Task: estimate the B3LYP result for triclinic Pb<sub>7</sub>GaZr<sub>8</sub>O<sub>24</sub> (lead gallium zirconium oxide) (P1, triclinic).
Answer: density 7.32 g/cm³ and energy above competing phases 108 meV/atom

Q: What does r²SCAN+rVV10 give for the (100) face of orthorhombic AgCdGaTe<sub>3</sub> (silver cadmium gallium telluride) (C222<sub>1</sub>, orthorhombic)?
A: The surface energy is 0.42 J/m².

Q: What does derived from HSE06, and from the study of doping limits (r²SCAN+rVV10, against HSE06's band edges) give for MgHgTe2 (I-42d)?
A: The span between the two doping limits is 1.29 eV.

Task: estimate the r²SCAN result for Sc<sub>2</sub>InC MAX phase.
Answer: net moment 0.00 μB per atom